DFT results

| Formula | Symmetry | Case | Functional | Remark | Result |
|---|---|---|---|---|---|
| gaseous PCl2Br | - | - | PBE0-D3(BJ) | - | permanent electric dipole moment 0.45 D; orbital energy of the HOMO -8.08 eV; calculated HOMO/LUMO gap, ΔEH-L 6.26 eV; E_ZPE 11.8 kJ/mol; S°_298 333 J/(mol K); harmonic vibrational frequency of the most intense IR band 508 cm⁻¹ |
| gas-phase dissociative ionization e⁻ + GeMe3I → GeMe3 + I⁺ + 2 e⁻ | - | - | ωB97M-V//ωB97X-D3(BJ) | not checked against measurements | thermochemical threshold Eth(0 K) 13.44 eV |
| the gas-phase dissociation ScCl3(AsH3)⁺ → ScCl3⁺ + AsH3 | - | - | ωB97M-V//ωB97X-D3(BJ) | not checked against measurements | D(0 K) 1.80 eV |
| amorphous Ru₅₀Ta₅₀ with one Ru atom replaced by Ta | - | mean over sites | RPBE on r2SCAN geometries | not checked against measurements; a learned potential made the glass; only 2 sites gave a value; sites were chosen for an easy hop of the host's atom | solute–vacancy binding energy for an adjacent Ru vacancy (positive = attraction) -0.04 eV; vacancy-mediated migration barrier into an adjacent Ru vacancy 0.39 eV |
| a-HfO₂ (6.7 OH/nm²) | - | dichlorobis(cyclopentadienyl)hafnium adsorbed on a full inhibitor layer of acetic acid (bound by AcOH + OH* → C2H3O2* + H2O; 6.7 per nm²), less one molecule per cell,, 1.19 nm² cell | transition-state theory on optB88-vdW//r2SCAN+rVV10 | not checked against measurements; a better pose may have been missed; one patch of a glass that a learned potential made; with estimated vibrations | Arrhenius desorption activation energy of the intact molecule at 250 °C 0.85 eV; log10 of the molecular desorption rate constant in s⁻¹ at 150 °C 7.5; log10 of the molecular desorption rate constant in s⁻¹ at 250 °C 9.4; log10 of the molecular desorption rate constant in s⁻¹ at 350 °C 10.7 |
| isolated neutral Si–Ru atom pair | - | lowest electronic state found, relative to the separate atoms | scalar-relativistic CCSD(T) | not checked against measurements | E_int at R = 1.8 Å -2.469 eV; E_int at R = 2 Å -3.890 eV |
| H/Si(100)-(2×1) (1 ML, one H per dimer atom) | - | In atom (in CH3In; bonded to C, and to 2 Si of the surface) of reacted InMe3 (split into CH3In (on Si) and 2 × CH3 (on Si)), coverage 0.85 per nm² | HSE06 ΔSCF on r2SCAN+rVV10 geometries | its lab check passed, but had no case like this; its calibration, in a metal, may not carry over; other products may be lower | In 3d5/2 core-level binding energy (CLBE, from the surface's pre-adsorption vacuum level, aligned to one measured peak) 449.14 eV |
| diamond-cubic Ge | - | N–Si defect pair (NGe–SiGe), at the measured lattice, charge 0, Cs symmetry, local vibrational mode: the highest of 5, shared by the defect's Si and N | r2SCAN meta-GGA | - | harmonic ¹⁴N → ¹⁵N isotope shift for the defect N atom -16.8 cm⁻¹; ²⁸Si→³⁰Si isotope shift of the harmonic frequency for the defect's Si atom -5.3 cm⁻¹ |
| Sb diffusion within the Σ5 symmetric tilt grain boundary with (310) boundary plane and [001] tilt axis in fcc Cu | - | - | DFT (PBEsol) | the same calculation in r2SCAN missed its lab check | energy change on segregation from the lowest-energy site in bulk Cu (negative if energetically favourable) -1.03 eV |
| gaseous Ge(OH)(dmamp) | - | name: (1-dimethylamino-2-methyl-2-propoxo)(hydroxo)germanium | ωB97M-V//ωB97X-D3(BJ) | - | energy of the optimised cation relative to the vertically ionised molecule -0.70 eV |
| Al | Fm3̄m, No. 225 | open [112̄] step on the (111) surface, unreconstructed, one layer high, from the vicinal (243) surface with terraces 8.5 Å wide, for the Al atom with 11 neighbours within 3.41 Å | DFT (PBEsol) | - | outward displacement from the bulk position normal to the vicinal surface 0.05 Å; mean signed deviation of bond lengths from their bulk values 0.2 % |
| reaction MoHCp(CO)3* → MoH(cyclo[CCHCHCHCH])(CO)3* + H* on Mo(110) | - | - | harmonic transition-state theory on r2SCAN+rVV10//rev-vdW-DF2 | the same calculation in rev-vdW-DF2 missed its lab check on barriers; a much lower path may exist; it probably has a faster way to split | lg(k_fwd/s⁻¹) at 200 °C -3.5; lg(k_fwd/s⁻¹) at 300 °C -0.4; lg(k_fwd/s⁻¹) at 400 °C 1.8; log10 of the site-normalized backward rate constant in s⁻¹ at unit coverages, 300 °C -4.2; log10 of the reactive sticking coefficient at 300 °C 0.0 |
| shorted ZrO₂ FeCAP (Pca21 phase, (001) orientation) with NiAl(110) on both sides | - | 8 cation planes thick, CsCl-type NiAl strained to fit the film, abrupt single-domain model, polarization counted from cubic fluorite, planes counted from the interface that the polarization points away from | r2SCAN+rVV10 | not checked against measurements; the electrode is strained by up to 7.8%; an electrode reconstructed | average cation charge from Bader analysis in cation layer 7 2.67 e; average cation charge from Bader analysis in cation layer 8 2.36 e |
| alpha-Al₂O₃ | R3̄c, No. 167 | Te incorporated on the O sublattice (TeO), charge 0, atom: O with 4 Al at 1.74 to 2.07 Å, 3.9 Å from the defect | r2SCAN ΔSCF | such values missed their lab check | O 1s binding energy shift with respect to the pristine bulk 0.55 eV; initial-state contribution to the O 1s core-level shift relative to the perfect crystal 0.48 eV; final-state term of the O 1s CLS (referenced to the defect-free bulk) 0.07 eV |
| one H adatom on unsupported puckered single-layer GeS | - | - | rev-vdW-DF2 | such values missed their lab check | trap level Et − Ev (+/−) 0.94 eV; trap depth Ec − Et (+/−) 0.72 eV; vacuum-referenced (+1/-1) charge transition level -4.22 eV |
| polar orthorhombic (Pca21) ZrO2 with Ba on 3.12% of the cation sites and compensating vacancies on 1.56% of the O sites | - | clamped to the polar phase's (001) plane at -3% biaxial strain, in its own lowest orientation, one quasi-random Zr31BaO63 cell | DFT (PBEsol) | not checked against measurements | shortest pseudocubic lattice parameter 4.901 Å; middle pseudocubic lattice parameter 5.118 Å; long-axis lattice parameter of the pseudocubic cell 5.333 Å |
| amorphous InGaZnO4 with 6.9 OH per nm² | - | etch step *Ga + *OH + HF(g) → *Ga-F + H2O(g) (HF turning OH into H2O, with its F going to Ga), 1.16 nm² cell | r2SCAN+rVV10 | one patch of a glass that a learned potential made; the surface is metastable, as it has a lower form | atomic charge of the reacting O atom at the transition state from Bader analysis -1.27 e; atomic charge of the reacting Ga atom at the transition state from Bader analysis 1.94 e; atomic charge of the reacting F atom at the transition state from Bader analysis -0.80 e; atomic charge of the reacting H atom at the transition state from Bader analysis 0.69 e |
| amorphous SiO2 with 4.1 OH per nm² | - | MoCl5 adsorbed on a full inhibitor layer of bis(dimethylamino)dimethylsilane (bound by SiMe2(NMe2)2 + H* → SiC4H12N* + C2H7N; 2.1 per nm²), less one molecule per cell,, 1.45 nm² cell, gas at 10 Pa | transition-state theory on HSE06-D3(BJ)//r2SCAN+rVV10 | not checked against measurements; a better pose may have been missed; one patch of a glass that a learned potential made; the reference layer relaxed to a lower form; the slab has a lower form; with estimated vibrations | base-10 logarithm of the equilibrium fractional coverage of the intact adsorbate at 400 °C, without reactions -7.6 |
| TiN | Fm3̄m, No. 225 | freestanding (100) thin film (t = 0.64 nm), 3 atomic layers, with 5.6 N atoms/nm² adsorbed in an ordered layer on the top face, 300 K, current along [001] | PBEsol on rescaled r2SCAN geometries | not checked against measurements | ballistic conductance per unit width 6.96 G₀/nm; ballistic conductance normalised to cross-sectional area 0.855 ×10¹⁵ S/m²; area-normalized ballistic conductance relative to bulk 0.755; conductivity normalised by its bulk value at the same constant τ 0.575; ballistic conductance ratio G/G_clean (same crystallographic direction) 0.789 |
| AlF(ad) + H(ad) → Al(ad) + HF(ad) on Al/Ni-terminated NiAl(110) | - | - | RPBE//rev-vdW-DF2 | no saddle was found on the path; the top lies below the separated reactants or products | activation energy along the proposed path, from separately adsorbed reactants 2.24 eV |
| β-Si₃N₄ | P6₃/m, No. 176 | C incorporated on the Si sublattice (CSi), charge +1, spin 1/2, about Cs symmetry, nucleus: Si with 4 N at 1.73 to 1.75 Å, 3.35 Å from the atom with the most spin, mean of 2 alike | PBEsol on HSE06 geometries | the isotropic part lacks core polarization | Si-29 contact hyperfine constant 3.37 MHz; anisotropic HF interaction constant b for ²⁹Si (defined by A∥ = a + 2b) -0.56 MHz |
| imidazole adsorbed on bare Cu2O(111) | - | coverage 0.81 per nm², intact | r2SCAN+rVV10 | - | substrate deformation energy E_def,sub 0.47 eV; adsorbate strain energy (distortion/interaction analysis) 0.06 eV; adsorbate-slab interaction energy, excluding deformation energies -2.46 eV; dispersion component of the adsorption energy from the nonlocal correlation functional -0.28 eV |
| the Al vacancy on Al-terminated Cmmm Al2Ti(001) | - | ideal cut, lowest-energy termination, with the a axis shorter than b | r2SCAN + transition-state theory with r2SCAN vibrations | this method missed its lab check on pure metals' adatoms; uses lower magnetic states in which it wasn't relaxed; this ideal face wouldn't be stable in equilibrium | log10 of the defect diffusivity perpendicular to [100] in cm²/s at 300 °C -7.3; base-10 logarithm of the surface mass-transport coefficient δD in cm³ s⁻¹ across [100] at 100 °C, stoichiometric material -26.4; base-10 logarithm of the surface mass-transport coefficient δD in cm³ s⁻¹ across [100] at 300 °C, stoichiometric material -20.3; base-10 logarithm of the surface mass-transport coefficient δD in cm³ s⁻¹ across [100] at 400 °C, stoichiometric material -18.6 |
| OH⁻ attack on a GeH₂(SiH₃)-SiH₃ cluster representing SiGe with Ge–Si bond rupture in aqueous medium | - | 3 further explicit waters, etchant at 1 mol/L, direct path with no adduct | LC-ωPBE-D3(BJ)/SMD//B3LYP-D4 | this method missed its lab check; the change with temperature is unreliable; ωB97M-V's barriers for Ge and SiGe are far above those from measured etch rates | log10(k_Eyring/s⁻¹) per bond at 80 °C with 1 mol/L etchant -8.5 |
| T-phase (P4mm) PbZr₀.₅Ti₀.₅O₃ (001) layer between two grounded Ag (001) contacts | - | 17 cation planes thick, ending in (Zr,Ti)O2, ordered alloy, fcc Ag strained to fit the film, abrupt single-domain model, planes counted from the interface that the polarization points away from | r2SCAN+rVV10 | not checked against measurements | average cation charge from Bader analysis in cation layer 1 2.40 e; average cation charge from Bader analysis in cation layer 2 1.41 e; average cation charge from Bader analysis in cation layer 3 2.46 e; average cation charge from Bader analysis in cation layer 4 1.40 e; average cation charge from Bader analysis in cation layer 5 2.46 e; average cation charge from Bader analysis in cation layer 6 1.40 e |
| gas-phase dissociation TaEtCl3 → TaEtCl2 + Cl | - | - | r2SCAN-D4//ωB97X-D3(BJ) | not checked against measurements; a ground state's spin is unsure | BDE(0 K) 4.74 eV |
| one Mo atom on free-standing monolayer 1H-MoS2 with two S vacancies, one in each face and as close as they can be, at 6% biaxial tension | - | - | r2SCAN+rVV10 | not checked against measurements; assumes that the spin changes freely; leaving the opening costs more | trans-sheet penetration energy barrier measured from the as-landed position 1.16 eV |
| gas-phase dissociative ionization e⁻ + Cu(acac)(SMe2) → Cu(acac)⁺ + Me2S + 2 e⁻ | - | acac: acetylacetonato | ωB97M-V//ωB97X-D3(BJ) | not checked against measurements; the double hybrid and the other functionals disagree | thermochemical threshold Eth(0 K) 8.99 eV |
| β-ZrF₄(100) with one extra ZrF₄ unit | - | reaction Zr* + 4 F* + 4 SiCl4(g) → ZrCl4(g) + 4 SiFCl3(g) at the added Zr atom (originally bonded to 6 F), 1.54 nm² cell | r2SCAN+rVV10 | this method missed its lab check on which materials etch | overall ΔE per removed atom 0.65 eV |
| freestanding (100)-oriented tetragonal ZrO₂ (P42/nmc) thin film with a thickness of 8 cation layers | - | indexed on a 3.6 × 3.6 × 5.2 Å cell, with 3 × (O added as a peroxide) on each face per 37 Å² cell | one-shot HSE06 on r2SCAN+rVV10 orbitals and geometries | not checked against measurements; it may have no barrier to the lower form; only metastable | specific surface energy (mean of both faces, relative to the crystal and free O2 at 0 K) 2.31 J/m²; energy measured from the monoclinic (P21/c) bulk and a reservoir of free O₂ at 0 K 769.4 meV per cation |
| the gas-phase reaction Al(vinyl)Cl2 → AlHCl2 + C2H2 | - | - | ωB97M-V//PBE0-D3(BJ) | not checked against measurements | enthalpy of activation at 298 K (one step) 207.9 kJ/mol; ΔG^‡ for one step at 298 K, 1 bar 210 kJ/mol; ΔG^‡ for one step at 500 K, 1 bar 210 kJ/mol; ΔG^‡ for one step at 700 K, 1 bar 210 kJ/mol |
| bare cubic TaN(100), distorted versus amorphous SiO2 with 4.1 OH per nm² | - | initial uptake of Mo(CO)6 with no inhibitor, precursor at 10 Pa | transition-state theory on rev-vdW-DF2//r2SCAN+rVV10 (no better than guessing on published processes) | this method missed its lab check on sticking probabilities; first steps on ideal surfaces, not a film's selectivity; one patch of a glass that a learned potential made; the slab has a lower form; this approach missed its lab check on selectivity; uptake on TaN(100) may be too high | decimal log of the ratio of uptake rates on TaN(100) and on SiO₂ at 150 °C 11.6; decimal log of the ratio of uptake rates on TaN(100) and on SiO₂ at 250 °C 10.3; decimal log of the ratio of uptake rates on TaN(100) and on SiO₂ at 350 °C 9.3 |